First-principles data

wurtzite ZnO with Zr on 2.08% of the cation sites and compensating vacancies on 2.08% of the cation sites, stress-free, one quasi-random Zn46ZrO48 cell; r2SCAN meta-GGA (remark: not checked against measurements); electromechanical coupling coefficient k_t²: 8.6 %
wurtzite-structure ZnO with 2.08% cation-site occupancy by germanium and 2.08% charge-compensating metal-site vacancies, stress-free, one quasi-random Zn46GeO48 cell; DFT-LDA (remark: not checked against measurements); electromechanical coupling coefficient k_t²: 7.4 %